Computed values

r²SCAN gives Na₂ZnGeO₄ in Pc, no. 7 an effective hole mass mh* along the direction of largest mass of 22.43 mₑ, a vertical energy spacing from the valence band edge to the next band below of 0.20 eV, a minimum energy separation to the next conduction band for states near the CBM of 3.26 eV and a minimum energy spacing between the highest and second-highest valence bands near the band edge of 0.00 eV.